Computed values

| Formula | Space group | Case | Theory | Formation enthalpy [eV per atom] |
|---|---|---|---|---|
| La3LuMo6O24 (lanthanum lutetium molybdenum oxide) | P1 | spin polarization neglected | r2SCANh | -2.71 |
| BaPt4P6 (barium platinum phosphide) | C2/c | - | r²SCAN | -0.91 |
| Lu8Hf6O23 | P1 | - | r²SCAN | -3.77 |
| Cs2HfO2(O2) | C2/c | - | HSEsol | -2.25 |